Computed values

BLYP predicts that hexagonal lead strontium hafnium oxide (PbSrHf2O6) (No. 187) has a calculated lowest direct bandgap of 2.662 eV. HSE06@PBE gives tetragonal barium hafnium tin oxide (Ba3HfSn2O9) (No. 123) a calculated lowest direct bandgap of 3.448 eV.